Computed values

* rhombohedral IrBa (space group R3̄m, rhombohedral): SCAN (remark: doubtful: it includes the strain energy of another functional's geometry) formation enthalpy -0.34 eV/atom
* Lu2Br5 (space group P21/m), -1.5% uniaxial strain along [010]: HSE06+D3(BJ) volume 26.8 Å³ per atom
* orthorhombic LaBaNS (space group Pca2₁, orthorhombic): PBEsol average electron effective mass 0.61 m_0
* TiMn2S6 (space group C2/m), at 4 GPa: rev-vdW-DF2 net spin moment 0.57 μ_B/atom